Computed values

formula, symmetry, theory, remark, directional harmonic mean hole mass ⟨1/mh*⟩⁻¹ [m0]
Ir3P3I5Cl, P31m, r2SCAN+rVV10, doubtful: the gap is so narrow that the bands may be inverted, 0.484
Ga5P4As, R3m, AM05, -, 0.203
ZnAl2HfN4, I-42m, r2SCAN+SOC, -, 2.159
LiKO, R3m, PBEsol, doubtful, 2.474